Formula	Symmetry	Case	Method	Remark	Isotropic ³³S hyperfine constant [MHz]	b(³³S) [A∥ = a + 2b] [MHz]
magnesium oxide	-	S_O center, charge +3, spin 1/2, about C1 symmetry, nucleus: S with 1 O at 1.69 Å and 6 Mg at 2.20 to 2.74 Å, part of the defect and with the most spin	DD-PBE0 on HSE06 geometries	this charge is never the stable one; the isotropic part lacks core polarization	34.8	49.4
aluminum nitride	-	S_N center, charge 0, spin 1/2, about Cs symmetry, nucleus: S with 4 Al at 2.21 to 2.31 Å, part of the defect, 2.31 Å from the atom with the most spin	r2SCAN on HSE06 geometries	the isotropic part lacks core polarization	-0.84	0.08
beta-Ga2O3	C2/m	Mg on Ga's site next to S on O's site, charge 0, spin 1/2, on the O site with 3 Ga at a mean 1.91 Å and the Ga site with 6 O at a mean 2.00 Å, about C1 symmetry, nucleus: S with 2 Ga at 2.21 to 2.33 Å, 1 O at 2.49 Å and 1 Mg at 2.55 Å, part of the defect and with the most spin	HSE06	this charge is never the stable one; the isotropic part lacks core polarization	58.9	62.7
4H-silicon carbide	P6_3mc, no. 186	C_Si-S_C, 4H polytype, charge +1, spin 1/2, on the hexagonal site of C and the quasi-cubic site of Si, about Cs symmetry, nucleus: S with 3 Si at 2.13 to 2.15 Å, part of the defect, 2.45 Å from the atom with the most spin	r2SCAN on HSE06 geometries	the isotropic part lacks core polarization	47.5	1.69
alpha-quartz silica	P3_221, no. 154	S_O-Zr_Si, charge +3, spin 1/2, about C1 symmetry, nucleus: S with 1 O at 1.58 Å and 1 Si at 2.34 Å, part of the defect and with the most spin	PBEsol on HSE06 geometries	the isotropic part lacks core polarization	22.6	73.4